{"formula": "cubic intermetallic MnPt15", "sg": "#221", "xc": "PBEsol+SOC", "magnetization M [μB per atom]": 0.23}